crystal & space group & system & theory & HSE06 band gap of the underlying bands, including spin–orbit coupling [eV] \\
\hline
ordered Cd0.5Zn0.5Sb1.5As0.5 & #76 & temperature: 600, bands: hse06, carriers: electrons, doping: 19 & r2SCAN's bands fitted to HSE06's (with spin-orbit coupling) & 1.08 \\